First-principles data

With r²SCAN, we obtain for chlorine substituting for iridium at an off-centre position in Ir (Fm-3m) (108 atoms in the defect-free supercell) an intermediate eigenvalue of the elastic dipole tensor of 10.4 eV and a maximum principal value of the elastic dipole P$_{ij}$ of 10.4 eV.